## W3Ge (Pm-3n), neutral Ge vacancy, 32-atom cell, W-rich
DFT-PBEsol results
formation enthalpy: 2.47 eV

## Al1 As4 Ga1 In2 (I4̄2m), neutral Ga_Al, 40-atom cell, from the pure elements
DFT-HSE06 results
remark: doubtful: it includes the strain energy of another functional's geometry
formation enthalpy: 0.35 eV

## Ca5 Sb1 Zn2 (Fmmm), neutral v_Ca (14-fold site), 32-atom cell, from the pure elements
r²SCAN+SOC results
remark: doubtful: it includes the strain energy of another functional's geometry
formation enthalpy: 0.76 eV

## Au1 Na1 O8 S2 (P2₁/c), neutral Sᵢ, 48-atom cell, from the pure elements
MS1 results
remark: doubtful: it includes the strain energy of another functional's geometry
formation enthalpy: 1.85 eV

## Al1 Fe1 Hf1 Pd1 (I4̄m2), neutral Pd_Hf, 32-atom cell, from the pure elements
PET-OMat-S (machine-learned potential) results
formation enthalpy: 0.81 eV

## Mo2 S10 W3, neutral W_Mo (site 1 of 2) in a sheet, 30-atom cell, from the pure elements
DFT-HSE06 results
formation enthalpy: 0.19 eV

## Ag1 F6 Ru1 (R3̄), neutral Agᵢ, 32-atom cell, from the pure elements
PET-OMat-S+D3(BJ) (machine-learned potential) results
formation enthalpy: 0.56 eV

## Cu7Zn (Fm-3m), neutral Cu vacancy (next to 10 Cu and 2 Zn), 32-atom cell, Cu-rich
DFT-PBEsol results
formation enthalpy: 1.12 eV